{"compound": "Hf3CN2", "space_group": "P-3m1, no. 164", "method": "PET-OMAD-S (machine-learned potential)", "remark": "without LO-TO splitting", "highest-frequency Γ mode without LO–TO splitting [1/cm]": 629}